Computed values

Compound, Space group, System, Functional, Remark, Result
InO3Sc, P63/mmc, -, LDA, -, calculated smallest direct gap 2.552 eV
Cd3HgSe3Te, P3m1, -, PET-OMAD-S (machine-learned potential), -, softest optical mode frequency at q = 0 (negative if unstable) 20.15 1/cm
As3Ga5InSb3, Cm, shear strain of +2.25% between the [100] and [010] directions, PBEsol, -, calculated energy gap 0.00 eV
B3AlAs2Bi2, Cm, -, PET-OMat-S (machine-learned potential), -, bulk modulus B 76 GPa
Cd2Ge, Fm-3m, -, LDA, -, softest optical mode frequency at q = 0 (negative if unstable) 99.67 1/cm
Ni2Cu3Al3, P4mm, at 5 GPa, r²SCAN, -, calculated energy gap 0.00 eV
PtTaTe4, P2/m, at 6 GPa, PBE+D3(BJ), -, mean atomic volume 23.7 A^3/atom
CdMnS2, P-3m1, -, SevenNet-l3i5 (machine-learned potential), not the ground state, shear modulus (VRH average) 11.52 GPa; E_Hill 32.79 GPa; C11 100.9 GPa; C12 67.28 GPa; C13 47.69 GPa; C33 115.1 GPa
Sn2GeSi3N8, Pm, -2.4% uniaxial strain along [001], PBE+D3, -, hole effective mass (harmonic mean over directions) 1.520 m_e
C4Nb3Ta, P-6m2, -, revPBE, doubtful: it includes the strain energy of another functional's geometry, formation energy -0.48 eV/atom
FeMn7Ni8, Fmmm, [100] axis strained uniaxially by +1%, PET-OMat-S (machine-learned potential), doubtful, energy difference ΔE with respect to the unstrained lattice 0.102 meV atom⁻¹; uniaxial normal stress (compression negative) 0.260 GPa
Mo3Te8V, P-6m2, -, rev-vdW-DF2, -, highest spin magnetic moment among all atomic sites 0.760 Bohr magnetons
CdMg2Se8Zn5, R3m, -2% isotropic strain within the (0001) plane, CHGNet 0.3.0 (machine-learned potential), -, energy difference ΔE with respect to the unstrained lattice 3.849 meV atom⁻¹; half-trace of the in-plane stress tensor (compression negative) -1.289 GPa
ZrPtSe4, P21/m, -, LDA, -, calculated energy gap 0.26 eV
BiS4SbSn, -, atomically thin sheet, PBE+D3(BJ), doubtful, valence band maximum below the vacuum level 5.77 eV
WMoO6, Fm-3m, +2% biaxial strain in the (001) plane, PET-OMat-S (machine-learned potential), -, energy difference ΔE with respect to the unstrained lattice 19.15 meV atom⁻¹; half-trace of the in-plane stress tensor (compression negative) 10.20 GPa